DFT results

1. As$_2$Ga$_3$InP$_2$ (Fmm2): DFT (PBE) density 4.721 g/cm³, mean distance to the nearest neighbour 2.444 Å, lattice constant a 8.099 Å, lattice constant b 8.122 Å, lattice constant c 11.46 Å, mean distance from In to its 4 nearest neighbours 2.600 Å
2. AsCd$_2$Cl (P3m1), (11$\bar{2}$0)-oriented surface, 8.8 Å film: DFT (PBE) electron affinity 4.41 eV
3. O$_2$V(R): HSE06 hybrid DFT largest spin moment on one atom 0.830 μB
4. chalcopyrite CuSe$_2$Tl, (110)-oriented surface, 4.1 Å film: DFT (PBEsol) surface energy 0.30 J/m2
5. Zn2SnGeO6 (R3): r2SCAN meta-GGA computed band gap 1.78 eV
6. HfSe$_4$V (C2/m): PBE+D3(BJ) formation energy -0.95 eV/atom
7. BaTe$_3$ (P$\bar{4}$2$_1$m): r2SCAN+rVV10 (remark: doubtful: it includes the strain energy of another functional's geometry) formation energy -1.03 eV/atom
8. FeMnV$_2$ (P4/mmm), (110)-oriented surface, 8.0 Å film: DFT (PBEsol) density of states within about 0.2 eV of the Fermi level 0.905 states/eV per atom, spin polarisation near the Fermi level -12.16 %
9. Fe2PtNi9 (P-3m1): r2SCAN meta-GGA (remark: doubtful: it includes the strain energy of another functional's geometry) formation energy -0.09 eV/atom
10. CrSb, thin film exposing the (10$\bar{1}$0) face, about 10 Å thick, with As for the outermost Sb: DFT (PBE) magnetic moment 1.48 μB/atom
11. Se$_8$Ta$_3$V (C2/m), ultrathin sheet, 1 layer: r2SCAN meta-GGA magnetic moment 0.11 μB/atom
12. Nb2O5 (Pmmn), (010) surface, 19.3 Å film: r2SCAN meta-GGA surface energy 0.80 J/m2
13. CrSi2-type Ge$_2$Ta, (0001)-oriented surface, 11.2 Å film: BLYP (remark: doubtful: it includes the strain energy of another functional's geometry) surface energy 0.97 J/m2
14. Al$_4$GaN$_5$ (R3m): MACE-MPA-0 (machine-learned potential) bulk modulus 193 GPa
15. Al$_2$CoNi (P4/mmm), Zn$_{\mathrm{Ni}}$, 1 in 8: DFT (PBE) (remark: doubtful) net spin moment of the cell 4.546 μB
16. SnSi5Ge6 (Pm), Al substituting for Si (site 4 of 5), 1 in 10: DFT (PBEsol) (remark: doubtful: it includes the strain energy of another functional's geometry) substitution energy 0.28 eV
17. Cd2HgF6 (Immm), (100) surface, 7.7 Å film: PET-MAD-S 1.6 (machine-learned potential) surface energy 0.63 J/m2
18. BiS$_2$Se$_2$Ta (Cm), ultrathin sheet, 1 layer: rSCAN density of states within about 0.2 eV of the Fermi level 0.244 states/eV per atom
19. AcN (P6$_3$mc), (10$\bar{1}$0)-oriented surface, 14.7 Å film: r2SCAN meta-GGA electron affinity 1.59 eV
20. Cl$_{12}$Cs$_3$Pb$_2$Rb$_5$ (R32): DFT (PBE) density 3.357 g/cm³, mean distance to the nearest neighbour 3.111 Å, lattice constant a 13.29 Å, lattice constant c 16.17 Å, mean distance from Cs to its 6 nearest neighbours 3.582 Å, mean distance from Rb to its 6 nearest neighbours 3.441 Å
21. Mo (Im$\bar{3}$m), (110)-oriented surface, 8.9 Å film: r2SCAN+D3(BJ)-ATM+SOC density of states within about 0.2 eV of the Fermi level 0.853 states/eV per atom
22. GeSn (Imm2), As$_{\mathrm{Ge}}$ (site 2 of 5), 20% As: DFT (PBEsol) density of states within about 0.4 eV of the Fermi level 0.290 states/eV per atom
23. cristobalite-like GeSe$_2$ (I$\bar{4}$2d), (110)-oriented surface, 6.1 Å film: DFT (PBE) electron affinity 3.89 eV
24. CuO, (101) film, about 10 Å thick: DFT (PBE) work function 5.45 eV